gas-phase reaction Al(N(CH3)2)2(iPr-amd) → Al(N(CH3)2)2 + iPr-amd, iPr-amd: N,N'-diisopropylacetamidinate by a collision-limit estimate on ωB97M-V//PBE0-D3(BJ) with Lindemann falloff (remark: not checked against measurements) => log10 of an upper bound on the rate constant in s⁻¹ (300 °C, in 100 Pa of N2) -25.7
gas-phase reaction SiH3OCH3 → SiH2OCH3 + H by a collision-limit estimate on r2SCAN-D4//PBE0-D3(BJ) with Lindemann falloff (remark: not checked against measurements) => log10 of an upper bound on the rate constant in s⁻¹ (300 °C, in 100 Pa of N2) -16.4
the gas-phase reaction Rh(hfac)(CO)2 → Rh(CO)2 + hfac, hfac: hexafluoroacetylacetonate by a collision-limit estimate on PBE0-D3(BJ) with Lindemann falloff (remark: not checked against measurements) => log10 of an upper bound on the rate constant in s⁻¹ (300 °C, in 100 Pa of N2) -16.5
gas-phase reaction Ru(cymene)(tmm) → Ru(tmm) + cymene, cymene: p-cymene, tmm: trimethylenemethane by a collision-limit estimate on ωB97M(2)//PBE0-D3(BJ) with Lindemann falloff (remark: not checked against measurements; far from the other functionals) => log10 of an upper bound on the rate constant in s⁻¹ (300 °C, in 100 Pa of N2) -12.6
gas-phase reaction SiCl3OCH3 → SiCl3O + CH3 by a collision-limit estimate on ωB97M-V//PBE0-D3(BJ) with Lindemann falloff (remark: not checked against measurements) => log10 of an upper bound on the rate constant in s⁻¹ (300 °C, in 100 Pa of N2) -18.9
gas-phase reaction SiF(CH3)3 → SiF(CH2)(CH3)2 + H by a collision-limit estimate on ωB97M(2)//PBE0-D3(BJ) with Lindemann falloff (remark: not checked against measurements) => log10 of an upper bound on the rate constant in s⁻¹ (300 °C, in 100 Pa of N2) -21.4
gas-phase reaction TiF4 → TiF3 + F by a collision-limit estimate on PBE0-D3(BJ) with Lindemann falloff (remark: not checked against measurements) => log10 of an upper bound on the rate constant in s⁻¹ (300 °C, in 100 Pa of N2) -32.3
gas-phase reaction SiF2(CH3)2 → SiF2(CH2)(CH3) + H by a collision-limit estimate on ωB97M-V//PBE0-D3(BJ) with Lindemann falloff (remark: not checked against measurements) => log10 of an upper bound on the rate constant in s⁻¹ (300 °C, in 100 Pa of N2) -21.7
the gas-phase reaction EtCpH → EtCp + H, EtCpH: 1-ethylcyclopentadiene by a collision-limit estimate on CCSD(T)//PBE0-D3(BJ) with Lindemann falloff (remark: not checked against measurements) => log10 of an upper bound on the rate constant in s⁻¹ (300 °C, in 100 Pa of N2) -14.0
gas-phase reaction CH3OH → CH2OH + H by a collision-limit estimate on r2SCAN-D4//PBE0-D3(BJ) with Lindemann falloff (remark: not checked against measurements) => log10 of an upper bound on the rate constant in s⁻¹ (300 °C, in 100 Pa of N2) -19.9
gas-phase reaction RuF5 → RuF4 + F by a collision-limit estimate on CCSD(T)//PBE0-D3(BJ) with Lindemann falloff (remark: not checked against measurements) => log10 of an upper bound on the rate constant in s⁻¹ (300 °C, in 100 Pa of N2) -4.9
gas-phase reaction WO2Br → WO2 + Br by a collision-limit estimate on CCSD(T)//PBE0-D3(BJ) with Lindemann falloff (remark: not checked against measurements) => log10 of an upper bound on the rate constant in s⁻¹ (300 °C, in 100 Pa of N2) -22.2
gas-phase reaction CH2CHNCH2 → CH2CH + CH2N by a collision-limit estimate on r2SCAN-D4//PBE0-D3(BJ) with Lindemann falloff (remark: not checked against measurements) => log10 of an upper bound on the rate constant in s⁻¹ (300 °C, in 100 Pa of N2) -12.7
gas-phase reaction BH2N(C(CH3)(NCH3))(CH3) → BHN(C(CH3)(NCH3))(CH3) + H by a collision-limit estimate on ωB97M-V//PBE0-D3(BJ) with Lindemann falloff (remark: not checked against measurements) => log10 of an upper bound on the rate constant in s⁻¹ (300 °C, in 100 Pa of N2) -15.8
the gas-phase reaction BH2N(C(CH3)(NCH(CH3)2))(CH(CH3)2) → BH2N(C(CH3)(NCHCH3))(CH(CH3)2) + CH3 by a collision-limit estimate on ωB97M(2)//PBE0-D3(BJ) with Lindemann falloff (remark: not checked against measurements) => log10 of an upper bound on the rate constant in s⁻¹ (300 °C, in 100 Pa of N2) -11.3
gas-phase reaction Cu(iPr-amd) → Cu + iPr-amd, iPr-amd: N,N'-diisopropylacetamidinate by a collision-limit estimate on ωB97M-V//PBE0-D3(BJ) with Lindemann falloff (remark: not checked against measurements) => log10 of an upper bound on the rate constant in s⁻¹ (300 °C, in 100 Pa of N2) -7.6
gas-phase reaction Al(CH3CH(CH3)O)I2 → Al(CH3CHO)I2 + CH3 by a collision-limit estimate on CCSD(T)//PBE0-D3(BJ) with Lindemann falloff (remark: not checked against measurements) => log10 of an upper bound on the rate constant in s⁻¹ (300 °C, in 100 Pa of N2) -14.2
gas-phase reaction WOBr2 → WOBr + Br by a collision-limit estimate on r2SCAN-D4//PBE0-D3(BJ) with Lindemann falloff (remark: not checked against measurements; a ground state's spin is unsure) => log10 of an upper bound on the rate constant in s⁻¹ (300 °C, in 100 Pa of N2) -22.4
the gas-phase reaction AlH(N(CH3)2)2 → Al(N(CH3)2)2 + H by a collision-limit estimate on ωB97M-V//PBE0-D3(BJ) with Lindemann falloff (remark: not checked against measurements) => log10 of an upper bound on the rate constant in s⁻¹ (300 °C, in 100 Pa of N2) -17.5
the gas-phase reaction SiI3CH2CHCH2 → CH2CHCH2 + SiI3 by a collision-limit estimate on PBE0-D3(BJ) with Lindemann falloff (remark: not checked against measurements) => log10 of an upper bound on the rate constant in s⁻¹ (300 °C, in 100 Pa of N2) -5.4
gas-phase reaction Rh(CH2CHCH2)(CO)2 → Rh(CH2CHCH2)(CO) + CO by a collision-limit estimate on CCSD(T)//PBE0-D3(BJ) with Lindemann falloff (remark: not checked against measurements) => log10 of an upper bound on the rate constant in s⁻¹ (300 °C, in 100 Pa of N2) 1.2
the gas-phase reaction ZrI3 → ZrI2 + I by a collision-limit estimate on ωB97M(2)//PBE0-D3(BJ) with Lindemann falloff (remark: not checked against measurements; a ground state's spin is unsure) => log10 of an upper bound on the rate constant in s⁻¹ (300 °C, in 100 Pa of N2) -19.1
gas-phase reaction SiI(CH3)3 → Si(CH3)3 + I by a collision-limit estimate on ωB97M-V//PBE0-D3(BJ) with Lindemann falloff (remark: not checked against measurements) => log10 of an upper bound on the rate constant in s⁻¹ (300 °C, in 100 Pa of N2) -14.0
gas-phase reaction WO2Cl → WO2 + Cl by a collision-limit estimate on ωB97M(2)//PBE0-D3(BJ) with Lindemann falloff (remark: not checked against measurements) => log10 of an upper bound on the rate constant in s⁻¹ (300 °C, in 100 Pa of N2) -29.0
gas-phase reaction CH3CH2CH2CH3 → 2 C2H5 by a collision-limit estimate on CCSD(T)//PBE0-D3(BJ) with Lindemann falloff (remark: not checked against measurements) => log10 of an upper bound on the rate constant in s⁻¹ (300 °C, in 100 Pa of N2) -12.6
the gas-phase reaction Ti(CH3CH(CH3)O)4 → Ti(CH3CH(CH3)O)3 + CH3CH(CH3)O by a collision-limit estimate on r2SCAN-D4//PBE0-D3(BJ) with Lindemann falloff (remark: not checked against measurements) => log10 of an upper bound on the rate constant in s⁻¹ (300 °C, in 100 Pa of N2) -14.9
gas-phase reaction Ru(CH2CHCHCH2)(PhEt) → Ru(CH2CHCHCH2) + PhEt, PhEt: ethylbenzene by a collision-limit estimate on r2SCAN-D4//PBE0-D3(BJ) with Lindemann falloff (remark: not checked against measurements) => log10 of an upper bound on the rate constant in s⁻¹ (300 °C, in 100 Pa of N2) -8.4
gas-phase reaction CH3N(CH3)CHCHN(CH3)CH3 → CH3N(CH3)CHCHNCH3 + CH3 by a collision-limit estimate on PBE0-D3(BJ) with Lindemann falloff (remark: not checked against measurements) => log10 of an upper bound on the rate constant in s⁻¹ (300 °C, in 100 Pa of N2) -1.1
the gas-phase reaction CH3CHNC(CH3)NC(CH2)CH3 → CH3C(CH2)NCCH3 + CH3CHN by a collision-limit estimate on r2SCAN-D4//PBE0-D3(BJ) with Lindemann falloff (remark: not checked against measurements) => log10 of an upper bound on the rate constant in s⁻¹ (300 °C, in 100 Pa of N2) -7.5
gas-phase reaction RhF4 → RhF3 + F by a collision-limit estimate on ωB97M-V//PBE0-D3(BJ) with Lindemann falloff (remark: not checked against measurements; unsure, as CCSD(T) disagrees) => log10 of an upper bound on the rate constant in s⁻¹ (300 °C, in 100 Pa of N2) -8.1
the gas-phase reaction (CH3)3CNH2 → CH3C(CH3)CH3 + NH2 by a collision-limit estimate on CCSD(T)//PBE0-D3(BJ) with Lindemann falloff (remark: not checked against measurements) => log10 of an upper bound on the rate constant in s⁻¹ (300 °C, in 100 Pa of N2) -12.9
gas-phase reaction IrCp(CO)2 → IrCp(CO) + CO by a collision-limit estimate on CCSD(T)//PBE0-D3(BJ) with Lindemann falloff (remark: not checked against measurements; a ground state's spin is unsure; the products need a change of spin) => log10 of an upper bound on the rate constant in s⁻¹ (300 °C, in 100 Pa of N2) -7.2